Simulation summary

We ran PBE on Bi on the Te site in trigonal PtSeTe (P3m1) (on 1 of 9 sublattice sites) and found that its substitution energy E_sub is 0.21 eV.
When cubic Cs2MoTlF6 (Fm-3m) is calculated with PBE, the magnetization M is 0.30 Bohr magnetons per atom.